Computed values

formula  space group  method  remark  threshold energy for direct absorption of 1 per micrometer [eV]  computed offset of the absorption onset above the band gap [eV]  threshold energy for direct absorption of 10 per micrometer [eV]  direct contribution to the absorption coefficient at 589 nm [per μm]  η_max of an ideal 0.5 μm thick solar cell (direct transitions only) [%]
SrI2·2H2O  C2/c  r2SCAN shifted to the HSE06 gap  -  4.56  0.20  5.42  0.00  0.0
Ti(TeO3)2  P21/c  r2SCAN shifted to the HSE06 gap  -  4.25  0.21  4.41  0.00  0.0
C₁₅H₁₄Br₂N₂O₃  P-1  r2SCAN+rVV10 shifted to the HSE06 gap  -  3.32  0.04  3.37  0.00  2.1
Ac₂IF₅  Immm  r2SCAN shifted to the HSE06 gap  -  5.89  0.11  6.35  0.00  0.0
NaGeNbO₅  P2₁/c  r2SCAN shifted to the HSE06 gap  -  5.27  0.39  5.58  0.00  0.0
antiferroelectric sodium cyanide  -  r2SCAN shifted to the HSE06 gap  -  7.09  0.24  7.12  0.00  0.0
ZnB₁₂H₁₂  P-1  r2SCAN+rVV10 shifted to the HSE06 gap  -  6.02  0.38  6.75  0.00  0.0
KNd(NH₂)₄  C2/c  r2SCAN shifted to the HSE06 gap  4f levels left out  4.32  0.21  5.46  0.00  0.0